First-principles data

Task: estimate the HSE06 result for substitutional N at the O site in a-InGaZnO with In:Ga:Zn = 2:3:1 (mean over sites) (remark: a learned potential made the glass; not checked against measurements, and a related check on crystals missed; the RPA puts such levels lower in energy).
Answer: (+1/-1) thermodynamic transition level below the conduction band edge 1.03 eV

Q: What does a collision-limit estimate on ωB97M-V//PBE0-D3(BJ) give for the gas-phase reaction MgCl(NMe2) → MgCl + NMe2 (remark: not checked against measurements)?
A: The log10 of an upper bound on the high-pressure rate constant in s⁻¹ at 200 °C is -12.7, the log10 of an upper bound on the high-pressure rate constant in s⁻¹ at 300 °C is -7.3 and the log10 of an upper bound on the high-pressure rate constant in s⁻¹ at 400 °C is -3.5.

Q: What does r2SCAN with semicore states give for an O atom (bonded to 4 Zn at 1.94 to 2.06 Å) in amorphous Ga-Zn oxide (Ga:Zn = 1:2) (defect-free, quenched sample 2) (remark: such values missed their lab check; a learned potential made the glass)?
A: The ¹⁷O QCC (C_Q) is -2.29 MHz.

Q: What does r2SCAN+rVV10 give for a polar o-phase (Pca21) HfO$_{2}$ (001) film with 6 layers of metal ions and vacuum on both sides (polar axis c, 1×2 cell, with 1 × (OH⁻ added on the positive face and H⁺ added on the negative face) per 52 Å² cell) (remark: not checked against measurements; sensitive to the arrangement of H)?
A: The E$_{vac}$(P+ face) − E$_{vac}$(P− face) is 0.75 eV.

Q: What does r2SCAN+rVV10 give for an O vacancy at the 180° domain wall on (21-30) in wurtzite ZnO (an IDB* with a kink every 2½ cells, whose step moves those kinks, charge +2, one defect per 89 Å² of wall) (remark: not checked against measurements; uncorrected for its images' field, which can attract the wall)?
A: The E$_{b}$ to the domain wall (positive if attractive) is 0.258 eV and the magnitude of ΔE between the domains on either side of the wall is 0.000 eV.

Task: estimate the ωB97X-D3(BJ) result for gaseous BCl3(OH2)⁺ (doublet, cation of: aquatrichloroboron).
Answer: Hirshfeld charge on B 0.16 e, minimum Hirshfeld charge on a single Cl atom -0.01 e, most positive Hirshfeld charge on a single Cl atom 0.19 e, Hirshfeld charge on the aqua ligand 0.49 e, B Hirshfeld spin population 0.02 and lowest Hirshfeld atomic spin density among the Cl atoms 0.00

Q: What does r2SCAN-D4/SMD//B3LYP-D4 with no outer waters give for the ligand exchange [Hf(OH)$_{6}$]²⁻ + C$_{4}$H$_{6}$O$_{6}$ → [Hf(C$_{4}$H$_{3}$O$_{6}$)(OH)$_{3}$(H$_{2}$O)]²⁻ + 2 H$_{2}$O in water (ligand, in any protonation state: L-tartrate) (remark: not checked against measurements, and ωB97M-V/SMD's mean absolute error on binding constants is 8.1 log units)?
A: The decimal logarithm of the equilibrium constant K at 25 °C is 23.8.

Q: What does ωB97M-V//r2SCAN+rVV10 give for the etch reaction 1/2 Al2O3(s) + 3 H(Me2amd)(g) → Al(Me2amd)3(g) + 1.5 H2O(g) (Me2amd = N,N'-dimethylacetamidinate) of solid Al$_{2}$O$_{3}$ [R-3c] (remark: only r2SCAN+rVV10 has a lab check's verdict)?
A: The overall reaction energy, normalized per atom removed is 1.92 eV.

Q: What does optB88-vdW//rev-vdW-DF2 give for adsorbed NbI$_{5}$ + adsorbed H → adsorbed NbI$_{4}$ + adsorbed HI on Si-terminated NbSi$_{2}$(10-12) (remark: the same calculation in rev-vdW-DF2 missed its lab check; further bonds break past the saddle)?
A: The activation barrier with respect to the separately adsorbed reactants is 1.37 eV.

Task: estimate the DD-r2SCAN result for a substitutional Al atom ($\mathrm{Al_{C}}$) in cubic diamond (carbon) (in its lowest form at each charge).
Answer: relaxation volume at charge -1, Fermi level at the top of the valence band 10.2 Å^3, defect relaxation volume in charge state -1 at E$_{F}$ = E$_{CBM}$ 9.3 Å^3, gradient of formation energy against tensile biaxial strain, (001) plane, charge -1, p-type limit (E$_{F}$ at VBM) -531 meV/% and linear coefficient of E$_{f}$(ε) for uniaxial stress in the [110] direction, ε > 0 in tension, charge state -1, ε$_{F}$ at the VBM -263 meV/%

Q: What does ωB97X-D3(BJ) give for gaseous BClBr⁺ (singlet, cation of: bromochloroboron)?
A: The ω$_{harm}$ (mode 1 of 4, numbered by increasing wavenumber) is 308 cm⁻¹, the ω$_{harm}$ (mode 2 of 4, numbered by increasing wavenumber) is 309 cm⁻¹, the ω$_{harm}$ (mode 3 of 4, numbered by increasing wavenumber) is 450 cm⁻¹ and the ω$_{harm}$ (mode 4 of 4, numbered by increasing wavenumber) is 1395 cm⁻¹.

Task: estimate the r2SCAN result for an In atom (bonded to 6 O; 2.91 Å from the defect) at interstitial H (charge +1; as a hydroxyl; nearest metals Ga at 2.4 Å, Zn at 2.5 Å, In at 2.9 Å, Zn at 2.9 Å and Zn at 3.0 Å) in a-InGaZnO$_{4}$ (low density, 5.24 g/cc) (remark: such values missed their lab check, which had only other elements; a learned potential made the glass; includes a lasting rearrangement of the glass; the sign means little, as η is near 1).
Answer: nuclear quadrupole interaction constant C_Q(¹¹⁵In) 225 MHz and asymmetry parameter η of the electric field gradient tensor 0.96

Q: What does ωB97M-V//r2SCAN+rVV10 give for the reaction C7H5O2* + H* → PhCOOH at a full inhibitor layer of benzoic acid (bound by PhCOOH + NH2* → C7H5O2* + NH3; 4.3 per nm²) on a-Si$_{3}$N$_{4}$ with 4.3 NH$_{2}$/nm² and 4.3 NH/nm² (1.16 nm² cell) (remark: r2SCAN+rVV10 missed its lab check on layers' densities and losses; its edge-sharing tetrahedra may be unusually reactive; one patch of a glass that a learned potential made; other bonds change too; the slab has a lower form)?
A: The reaction energy before product desorption is 2.61 eV, the reaction energy to the separated products is 3.85 eV and the by-product desorption energy is 1.23 eV.

Q: What does r2SCAN give for a suspended (10-10)-oriented film, 0.84 nm in thickness, of MoP (molybdenum monophosphide) [P-6m2, hexagonal] (6 atomic layers, unlike faces with the top one P-terminated, with 9.7 F atoms/nm² adsorbed in an ordered layer on the top face)?
A: The density of states at the Fermi energy per conductor atom is 0.665 states/(eV atom).

Task: estimate the r2SCAN+rVV10 result for polar orthorhombic (Pca21) HfO2 with Zr on 25% of the cation sites, with the dopants filling adjacent cation planes in turn, normal to the polar phase's b axis (stress-free, Hf24Zr8O64 cell, uniform polarization reversal with the polar and spacer layers swapping roles).
Answer: average anion displacement during polarization switching, measured against the cations 0.573 Å and effective charge per anion over the polarization reversal path -1.95 e

Task: estimate the r2SCAN+rVV10 result for a polar o-phase (Pca21) Hf$_{0.5}$Zr$_{0.5}$O$_{2}$ (101) film with 8 layers of metal ions and vacuum on both sides (polar axis c, Hf and Zr in alternate planes, with 1 H2O taken up on each face per 37 Å² cell) (remark: not checked against measurements; includes the effect of the field from its faces' net charge; it may have no barrier to the lower form; only metastable).
Answer: slab energy in excess of the bulk crystal and free H$_{2}$O at 0 K, divided by the total area of both surfaces 1.144 J m-2, E$_{rel}$ w.r.t. monoclinic P21/c bulk and H$_{2}$O(g) at 0 K 367.2 meV per cation and relative energy (vs. this slab's lowest-energy structure found) 11 meV per cation